Simulation summary

At the HSE06 level, ordered W0.6Mo0.4O3 in Cc shows a calculated min. direct gap of 3.58 eV and a calculated band-gap energy (incl. SOC) of 3.51 eV.

At the r2SCAN level, Ag2Co2Te5Se(021) surface in Pmmn shows an E_vac − EF of 4.99 eV.

At the HSE06 level, AgIr(SO4)2 in C2/m shows a calculated Eg of 3.63 eV.

At the r2SCAN+rVV10 level, KLi8Ba15Sc8Si16 in P1 shows a modulus of rigidity of 20 GPa and an E-modulus of 51 GPa.

At the r2SCAN+rVV10 level, KCl (potassium chloride) in F-43m shows a magnetic moment per atom of 0.00 μB/atom.

According to r2SCAN, AlSi29C29N in P31m has a volume per atom of 10.3 Å^3/atom.

According to r2SCAN, YGeTe3 in P-31c has a compression modulus of 16 GPa.

At the PBEsol level, PbO2 in P-1 shows a compression modulus of 60 GPa. Experimentally, PbO2 (rutile type, P42/mnm) has a bulk modulus of 175 GPa.

At the r2SCAN level, Hf3N4 (hafnium(IV) nitride) in P2/c shows an E_form of -1.79 eV atom⁻¹.

According to r2SCAN, MnFe3Ge4 in R3 has an E_form of 0.06 eV atom⁻¹.

According to r2SCAN, GdAsO4 in I41/amd has a fully quasi-harmonic mean linear thermal expansivity at room temperature computed with r2SCAN of 3.6 ppm/K and an absolute ratio of negative- to positive-Grüneisen mode contributions to thermal expansion at room temperature, calculated with r²SCAN of 23 %.

At the r2SCAN+rVV10 level, Cs2Sc4S5 in P-1 shows an E_form of -1.86 eV atom⁻¹.